Computed values

Crystal, Symmetry, System, Functional, Remark, Result
ottemannite Sn2S3, Pnma, +1% biaxial strain in the (010) plane, rVV10, -, softest optical mode frequency at q = 0 (negative if unstable) 28.18 cm^-1
Mo4CP2, P-62m, on the lattice of V4CP2, PBE, -, calculated bandgap 0.00 eV
HfNbTi2O8, Cmm2, -, PBEsol, doubtful, density of states N(E) averaged over approximately EF ± 0.4 eV 0.346 states/eV per atom; spin polarisation of the electronic states near the Fermi level 38.02 %; maximum local spin moment 0.282 μ_B
GaInN2, R-3m, using the GaScN2 cell parameters, PBEsol, without LO-TO splitting, top zone-centre optical mode 620 cm^-1
K2NaCl3, P-3m1, +1.2% biaxial strain in the (0001) plane, HSE06@PBE, -, calculated bandgap 6.18 eV
Co2AlCu, P-6m2, -, EAM (force field), -, softest optical mode frequency at q = 0 (negative if unstable) 82.87 cm^-1
RbCuCrN2, P-4m2, -, PBE, -, magnetic moment per atom 0.40 Bohr magnetons per atom
Pt3Ag3SnSb, Pmm2, -, PBEsol, -, average volume per atom 17.4 Å3/atom
PtCoPd6, R-3m, -, PBEsol, -, ρ 12.90 g/cm^3; mean distance to the closest neighbouring atom 2.610 Å; lattice parameter a 4.330 Å; c 21.22 Å; average distance from the Pd site to its 14 nearest neighbors 2.829 Å
Au3Cu5O4, C2, -, SevenNet-l3i5 (machine-learned potential), -, formation enthalpy -0.27 eV per atom
Ba3Zr2S7, I4/mmm, -2.4% biaxial strain parallel to (001), PBE, doubtful, directionally averaged hole effective mass (harmonic mean) 0.761 m_0
InGaNSb, Pmn2_1, -, PBEsol, -, formation enthalpy -0.10 eV per atom